First-principles data

With r²SCAN, we obtain for non-polar orthorhombic (Pbcn) HfO2 with Y on 6.25% of the cation sites and V on 6.25% of the cation sites (stress-free, one quasi-random Hf28Y2V2O64 cell) (remark: not checked against measurements) a total energy relative to the ferroelectric orthorhombic phase (Pca21) of -1.7 meV per formula unit.